First-principles data

PET-MAD-S 1.6 (machine-learned potential) predicts that R8 Ge has a GH of 42.45 GPa, an isotropic Young's modulus in the Voigt–Reuss–Hill (VRH) scheme of 102.7 GPa, an energy per atom referenced to the P63/mmc structure of 179.3 meV per atom, a Poisson's ratio (Hill) of 0.210, an empirical-model Hv of 6.410 GPa and a longitudinal wave velocity of the polycrystalline aggregate of 4.479 km/s. Measurements on Ge (Fd-3m) find a shear modulus of 54.8 GPa, a Poisson's ratio of 0.273 (300 K), a microindentation hardness of 800 kgf/mm², or 7.85 GPa (single crystal) and a longitudinal speed of sound of 5.32 km/s. Measurements on Ge (cubic, Fd-3m) find a Young's modulus of 130.3 GPa (298 K).